{"formula": "Ca2AuO2I", "sg": "R-3m", "xc": "TASK", "energy at which optical absorption first reaches 10 per micrometre [eV]": 4.549, "reflectance (589 nm) [%]": 11.08, "real part of the complex refractive index at 589 nm": 1.998, "Im(ñ) at 589 nm": 0.000, "real part of the complex refractive index at 193 nm": 2.519, "Im(ñ) at 193 nm": 0.884}